[r2SCAN shifted to the HSE06 gap] monoclinic K3Li2AuF9 (space group C2/m, #12): n (λ = 589 nm, E at 4° to c) = 1.71, 589 nm refractive index along an indicatrix axis inclined at 45° to a = 1.74, 589 nm refractive index along an indicatrix axis inclined at 44° to b = 2.04
[r2SCAN+rVV10] orthorhombic Ba2AgN (space group Cmcm, #63): absorption cross section per unit volume of a small sphere in water from 400 to 700 nm = 23 μm²/μm³, absorption cross section per unit volume of a small sphere in water from 700 to 1350 nm = 4.1 μm²/μm³
[HSE06] monoclinic Ba2Cd2Sb3 (space group C2/m, #12): theoretical band gap E_g = 0.51 eV
[r2SCAN] orthorhombic LaPd6Au6 (space group Immm, #71): real part of the relative permittivity at 633 nm = -4.3, imaginary dielectric function ε_2(633 nm) = 17
[r2SCAN+rVV10] FrCuCl3 (space group C2/c): effective mass of holes in a direction inclined at 23° to [10−1] = 2.4 m_e, effective mass of holes in a direction inclined at 12° to [101] = 10 m_e
[r2SCAN+U] Mn7CrO16 (space group P2/m): energy above the convex hull = 93 meV/atom, theoretical density = 4.35 g cm⁻³
[r2SCAN] tetragonal Y2MgIr4Ga3 (space group P-4m2, #115): imaginary part of the dielectric constant due to interband transitions at 3 eV = 17, imaginary part of the dielectric constant due to interband transitions at 5 eV = 6.6
[r2SCAN] trigonal BiPdSbO6 (space group P-31c, #163): principal component of the electric field gradient at the bismuth site = -12.7 ×10²¹ V/m², η_Q(Bi) = 0.00, Bi NQCC (absolute value) = 129 MHz, maximum bismuth nuclear quadrupole resonance (NQR) frequency = 21.5 MHz, principal component of the electric field gradient at the antimony site = 5.75 ×10²¹ V/m², η_Q(Sb) = 0.00
[r2SCAN] orthorhombic PdCu5Al2 (space group Pbam, #55): principal component of the electric field gradient at the palladium site = -5.74 ×10²¹ V/m², η_Q(Pd) = 0.36, Pd NQCC (absolute value) = 91.6 MHz, maximum palladium nuclear quadrupole resonance (NQR) frequency = 26.8 MHz, principal component of the electric field gradient at the aluminum site = 0.59 ×10²¹ V/m², η_Q(Al) = 0.55
[HSE06] tetragonal Cs2NbOCl5 (space group I4mm, #107): theoretical band gap E_g = 3.33 eV
[r2SCAN+rVV10] HfNbTe4 (space group P-3m1): real part of the relative permittivity at 633 nm = 0.59, imaginary dielectric function ε_2(633 nm) = 7.1
[r2SCAN shifted to the HSE06 gap] monoclinic Li2AgPaS4 (space group P2/m, #10): theoretical excess of the optical onset over the energy gap = 0.38 eV, photon energy at which the direct absorption coefficient reaches 10 μm⁻¹ = 2.19 eV, direct absorption coefficient at 589 nm = 8.4 per μm, limiting efficiency of a 0.5-micrometre-thick solar cell based on the direct absorption spectrum = 23.6 %
[r2SCAN] hexagonal Ti5As3 (space group P63/mcm, #193): heat of formation = -0.96 eV per atom
[r2SCAN] orthorhombic Cu5Al (space group Cmmm, #65): theoretical band gap E_g = 0.00 eV
[r2SCAN+rVV10] orthorhombic BaSr3S4 (space group Cmmm, #65): linear pressure coefficient of E_g = -38.2 meV/GPa, theoretical ∂E_g/∂(ln V) = 1.99 eV, theoretical change in the smallest direct energy gap per unit volumetric strain = 1.98 eV, incompressibility K = 52.1 GPa
[r2SCAN] tetragonal Zn8Si (space group I4/mmm, #139): Zn-3d N(E_F) per eV per Zn atom = 0.009, Si-3p N(E_F) per eV per Si atom = 0.28